La6CoTe2 (P-62m, #189) by r2SCAN+rVV10 => mean Bader basin volume (La) 28.2 Å³, mean Bader basin volume (Co) 24.9 Å³, mean Bader basin volume (Te) 36.8 Å³
V6W5Mn (Immm) by DFT-r2SCAN => states at Fermi level with spin-orbit coupling 0.60 per eV per atom, cohesive energy with spin-orbit coupling 5.81 eV/atom
SrLa3NiCoO8 (Pm, #6) by r2SCAN+U => net moment 0.00 μB/atom
C20H12Cd3N2O12 (P-1) by r2SCAN+rVV10 => elastic constant (C11) 72.8 GPa, elastic constant (C12) 33.7 GPa, elastic constant (C13) 46.4 GPa, elastic constant (C22) 37.3 GPa, elastic constant (C23) 38.1 GPa, elastic constant (C33) 86.2 GPa
LaPdSbO6 (P312, #149) by DFT-r2SCAN => shear modulus 54.9 GPa, Young's modulus 146 GPa, Poisson ratio 0.33, density 6.19 g/cm³, hydrostatic bulk modulus 143 GPa, universal anisotropy index 0.59
Ca2CuNSe (P4/mmm, #123) by DFT-r2SCAN => distance to the next valence band 0.00 eV
Na2UMo2O10 (P212121) by r2SCAN shifted to the HSE06 gap => onset of direct absorption at 1 per μm 4.40 eV, calculated onset above band gap 0.16 eV, onset of direct absorption at 10 per μm 4.67 eV, direct absorption at 589 nm 0.00 per μm, efficiency of an ideal solar cell 0.5 μm thick by direct absorption 0.0 %
CePdSb (P63/mmc, #194) by DFT-r2SCAN => sizes of spin moments (with spin-orbit coupling, Ce) 1.04 μB
Ba2Cd3Bi4 (Cmce, #64) by r2SCAN+rVV10 => elastic constant (C44) 20.8 GPa, elastic constant (C66) 17.3 GPa
tellurium pentoxide (Te2O5) (P21, #4) by r2SCAN shifted to the HSE06 gap => onset of direct absorption at 1 per μm 3.36 eV, calculated onset above band gap 0.19 eV, onset of direct absorption at 10 per μm 3.90 eV, direct absorption at 589 nm 0.00 per μm, efficiency of an ideal solar cell 0.5 μm thick by direct absorption 1.8 %
BaCuSnAs2 (C2/m, #12) by r2SCAN+rVV10 => unscreened plasma energy of free electrons 2.38 eV, least unscreened plasma energy over polarisations 1.85 eV, lowest plasmon 12.70 eV, sunlight absorbed by an opaque piece 59 %, daylight through a 10 nm film 30 %, width of hyperbolic range 0.00 eV
Ca2TiVO6 (P21/m) by r2SCAN+U => Curie Weiss temperature -45 K
MgZn14Ga (Amm2, #38) by DFT-r2SCAN => plasma frequency 7.44 eV, rms Fermi velocity 12.0 ×10⁵ m/s, resistivity times mean free path 11.5 ×10⁻¹⁶ Ω m², lowest plasma frequency 6.58 eV, highest plasma frequency 8.48 eV, resistivity times mean free path along best axis 9.68 ×10⁻¹⁶ Ω m²
V6ZnGa (Amm2) by DFT-r2SCAN => log moment slope with log volume 8.31, hydrostatic bulk modulus 151 GPa
NiCu2Zn (P4/mmm, #123) by DFT-r2SCAN => unscreened plasma energy of free electrons 5.95 eV, least unscreened plasma energy over polarisations 4.48 eV, lowest plasmon 10.77 eV, plasmonic quality −ε1/ε2 at 633 nm 0.20, sunlight absorbed by an opaque piece 33 %, daylight through a 10 nm film 19 %
La3GaSi3 (Imm2, #44) by DFT-r2SCAN => shear modulus 49.1 GPa, Young's modulus 121 GPa, Poisson ratio 0.23, density 5.52 g/cm³, hydrostatic bulk modulus 74.5 GPa, universal anisotropy index 0.36
C8H8ClN3S (P-1, #2) by r2SCAN+rVV10 shifted to the HSE06 gap => calculated onset above band gap 0.11 eV, onset of direct absorption at 10 per μm 3.47 eV, direct absorption at 589 nm 0.00 per μm, efficiency of an ideal solar cell 0.5 μm thick by direct absorption 1.4 %
Pd3Be (Cmcm) by DFT-r2SCAN (remark: metallic, and in good metals electrons carry most of the heat) => bulk over shear modulus 4.51, longitudinal sound speed 4.68 km/s, transverse sound speed 1.93 km/s, mean sound speed 2.19 km/s, Debye temperature 277 K, minimum lattice thermal conductivity 0.86 W/(m K)
Pd7SnBi2P2 (I4/mmm, #139) by DFT-r2SCAN => states at Fermi level with spin-orbit coupling 0.31 per eV per atom
Mg4AuGa3 (P4/mmm, #123) by DFT-r2SCAN => states at the Fermi level per eV per atom of its element (Au 5d) 0.062, states at the Fermi level per eV per atom of its element (Ga 4s) 0.095, states at the Fermi level per eV per atom of its element (Ga 4p) 0.44
Mg30ZnSnO32 (P4/mmm, #123) by DFT-r2SCAN => energy of formation -2.82 eV/atom
K3Mn2SnBr9 (P-3m1, #164) by r2SCAN+U+rVV10 => electrons per atom (filled shells, Sn 5p) 1.5, electrons per atom (filled shells, Br 4p) 5.6, band centre from the valence band top (filled shells, Br 4p) -2.45 eV
sodium tetrahydroxidozincate (Na2Zn(OH)4) (P21/c, #14) by DFT-r2SCAN => energy of formation -1.40 eV/atom
Cu4GaSn (Cmcm) by DFT-r2SCAN => width of hyperbolic range 0.00 eV, mean interband ε2 from 800 to 2500 nm 53
nickel polonide (NiPo) (P63/mmc, #194) by DFT-HSE06 => calculated band gap 0.00 eV
NaCl-type strontium monotelluride by r2SCAN+rVV10 => bulk over shear modulus 1.57, longitudinal sound speed 3.75 km/s, transverse sound speed 2.20 km/s, mean sound speed 2.44 km/s, Debye temperature 218 K, minimum lattice thermal conductivity 0.41 W/(m K)
Mg2Ni7Al12 (P-6, #174) by DFT-r2SCAN => absorption of a small sphere in water (400 to 700 nm) 13 μm²/μm³, absorption of a small sphere in water (700 to 1350 nm) 4.5 μm²/μm³
ZnSnSi4O10 (P4/ncc, #130) by DFT-r2SCAN => hole mass (in the ab plane) 3.9 m_e, hole mass (along c) 3.9 m_e
MgMn4O8 (R-3m, #166) by r2SCAN+U shifted to the HSE06 gap => refractive index at long wavelengths 2.31, electronic permittivity 5.33, refractive index at 589 nm 2.56, birefringence at long wavelengths 0.383, birefringence at 589 nm 0.637, onset of direct absorption at 1 per μm 2.16 eV
Rh2PtSn2 (Cmc21, #36) by DFT-r2SCAN => electrons per atom (filled shells, Sn 5p) 2.5, band centre from the Fermi level (filled shells, Sn 5p) -4.25 eV
Cs3KTc2O8 (C2/m, #12) by DFT-r2SCAN => electrons per atom (filled shells, O 2p) 4.9, band centre from the valence band top (filled shells, O 2p) -4.82 eV
C12H11CuIN3O (P-1) by r2SCAN+rVV10 => elastic constant (C11) 14.8 GPa, elastic constant (C12) 12.4 GPa, elastic constant (C13) 9.5 GPa, elastic constant (C22) 29.6 GPa, elastic constant (C23) 12.5 GPa, elastic constant (C33) 16.6 GPa